1. Al(CH2CHCH2)(CH3)/NiAl(100) (Al-terminated): rev-vdW-DF2 (remark: some starts fell apart, so it may be short-lived) d_min(Al_ads-Al_surf) 2.71 Å, minimum adsorbate–surface C–Al distance 2.02 Å, d_max(Al-C) within the adsorbate 2.03 Å, d_C–C of the adsorbed species 1.53 Å